According to PBEsol, tetragonal Ga2AlAs3 (I-4m2, no. 119) has a mean electron mass of 0.05 m_e.

At the GLLB-SC level, marcasite-type OsP2 shows a mean electron mass of 0.64 m_e.

According to LDA, RbLi3I4 (Pm-3m) has a mean electron mass of 0.31 m_e.

According to PBEsol, trigonal ordered Mg0.5Zn0.5Se (P3m1, no. 156) has a mean electron mass of 0.13 m_e.

According to PBEsol, half-Heusler ScNiSb (+1% (111) biaxial strain, out-of-plane dimension fixed) (remark: doubtful: the gap is so narrow that the bands may be inverted) has a mean electron mass of 0.81 m_e.

According to PBE+D3(BJ), MgGeN2 (R-3m) has a mean electron mass of 0.38 m_e.

At the PBE+SOC level, antifluorite Li2Se (Fm-3m) shows a mean electron mass of 0.45 m_e.

According to WC, sphalerite ZnTe (under 1.5 GPa) has a mean electron mass of 0.09 m_e. In the lab, ZnTe (F-43m) at ambient pressure shows an electron mass of 0.12 m_e (weighted average over directions).

According to LDA, cubic LiI (Fm-3m, no. 225) has a mean electron mass of 0.58 m_e.

According to PBEsol, rhombohedral ordered Ga0.5Al0.5P (R3m, no. 160) has a mean electron mass of 0.33 m_e.

At the AM05 level, zinc-blende ZnS (F-43m) shows a mean electron mass of 0.17 m_e. Measurements on it find an electron mass of 0.3 m_e (zincblende, 298 K).

At the optB86b-vdW level, rhombohedral ordered Sc0.5In0.5N (R-3m, no. 166) shows a mean electron mass of 0.71 m_e.

According to WC, cubic Rb4IF3 (Pm-3m, no. 221) has a mean electron mass of 0.47 m_e.

At the PBE level, cubic ZnSe (F-43m, no. 216) (same cell size and shape as ZnS) shows a mean electron mass of 0.12 m_e. Experiment gives unstrained ZnSe (cubic, F-43m) an electron mass of 0.17 m_e.

According to LDA, tetragonal ScAl2N3 (I-4m2, no. 119) has a mean electron mass of 0.46 m_e.

At the mBJ level, trigonal Pb2CdTe3 (P-3m1, no. 164) (remark: doubtful) shows a mean electron mass of 0.21 m_e.